Simulation summary

Within PBE, a neutral As-on-In antisite in InGaNAs (R3m) (28-atom cell) is found to have an average outward displacement of the defect's nearest neighbors of 0.018 Å and a max. displacement of host atoms of 0.149 Å. Within SevenNet-l3i5 (machine-learned potential), Al1 Ga1 O6 Sc2 (Cm) is found to have a ΘD (elastic) of 610.1 K.